DFT results

crystal	symmetry	functional	heat of formation [eV atom⁻¹]
Zr2LaNaO6	#44	GGA-PBEsol	-3.24